DFT results

(010) N5 Sc3 Y2 surface (Immm), 9.3 Å film
functional: GGA-PBEsol
surface energy σ: 1.15 J/m^2